Calculated properties

a-SiO2 at a surface coverage of 4.1 OH/nm², reaction (O)2BCl* + H2O → (O)2B(OH)* + HCl (co-reactant's ligand exchange; following O-H* + BCl3 → O-BCl2* + HCl and then O-H* + O-BCl2* → (O)2BCl* + HCl; the grafted B is bonded to two O of the surface), cell area 1.45 nm² by HSE06-D3(BJ)//r2SCAN+rVV10 with a ωB97M-V cluster correction (remark: r2SCAN+rVV10 missed its lab check on barriers; one patch of a glass that a learned potential made) => energy barrier relative to the adsorbed reactants 0.54 eV, relative energy of the TS (separated reactants = 0) 0.12 eV, reverse barrier from the adsorbed products 0.82 eV, overall ΔE‡ including the desorption step (greatest rise from any state to any that follows it) 0.54 eV
Si(100)-(2×1), with one H on each dimer atom, reaction Si-H* + Cu(hfac)(vtms) → Si-Cu(vtms)* + Hhfac (ligand exchange on a hydrogen-ended surface; vtms = vinyltrimethylsilane), 1.18 nm² cell by r2SCAN+rVV10 (remark: not checked against measurements; crowded by its periodic images) => energy barrier relative to the adsorbed reactants 0.99 eV, relative energy of the TS (separated reactants = 0) 0.19 eV, reverse barrier from the adsorbed products 0.13 eV